r²SCAN+rVV10 run on hydroxylated (0001) surface of wurtzite ZnO with 5.6 bridging OH groups per nm², surface Zn atom (bonded to 3 O, and to N of the adsorbate; 1.2 Å below the adsorbate-free surface's top heavy atom) beside the adsorbed product of the step O-SnMe(NMe2)2* + H2O → O-SnMe(NMe2)(OH)* + HNMe2 (earlier: SnMe(NMe2)3 binds at O-H and loses NMe2 as HNMe2), at a coverage of 0.92/nm² (remark: the slab has an unscreened polarization field; the product may have lower forms) finished: minimum Zn–O bond length = 1.97 Å, d_max(Zn–O) = 1.99 Å, Zn(surface)-N(adsorbate) bond distance = 2.06 Å